At the ωB97M-V//r2SCAN+rVV10 level, AlMe2Cl adsorbed on GaN(0001), with three Cl for every four top Ga atoms (coverage 0.95 per nm², reacted: split into AlCH3Cl2 (with Cl from the surface, unbound) and CH3 (on Ga), 1 Al-C bond opened) (remark: not checked against measurements; the slab has an unscreened polarization field; counts from the monomer, though the vapour can be largely dimers; other products may be lower) shows a reaction energy for chemisorption from the gas, with reaction at the surface (negative = exothermic) of -0.94 eV.
At the rev-vdW-DF2 level, InI3 on clean Cu(111) (coverage 1.14 per nm², reacted: split into In (on Cu) and 3 × I (on Cu), 3 I-In bonds opened) (remark: the same calculation in r2SCAN+rVV10 missed its lab check; counts from the monomer, though the vapour can be largely dimers; other products may be lower) shows a reaction energy for chemisorption from the gas, with reaction at the surface (negative = exothermic) of -3.67 eV.
At the r2SCAN+rVV10 level, clean TiN(100) with adsorbed CF3COOH (coverage 0.86 per nm², reacted: split into C2O2F3 (on Ti) and H (on N), 1 O-H bond opened) (remark: this method missed its lab check; other products may be lower) shows a reaction energy for chemisorption from the gas, with reaction at the surface (negative = exothermic) of -2.10 eV.
According to r2SCAN+rVV10, H2S adsorbed on the clean m-HfO2(001) surface (coverage 0.95 per nm², reacted: split into SH (on Hf) and H (on O), 1 S-H bond opened) (remark: not checked against measurements; the surface is metastable, as it has a lower form; other products may be lower) has a reaction energy for chemisorption from the gas, with reaction at the surface (negative = exothermic) of -2.41 eV.